Formula	Case	Functional	Remark	log10 of the forward rate constant from the adsorbed state (s⁻¹) at 250 °C
methylated amorphous SiO2 with 2.8 Si-CH3/nm² and 1.4 OH/nm² (model of SiOCH)	reaction O-H* + MoO2Br2 → O-MoOBr2(OH)*, 1.45 nm² supercell, gas pressure 10 Pa	transition-state theory on ωB97M-V//r2SCAN+rVV10	r2SCAN+rVV10 missed its lab check on sticking probabilities; one patch of a glass that a learned potential made; the slab may have a lower form; with estimated vibrations	1.2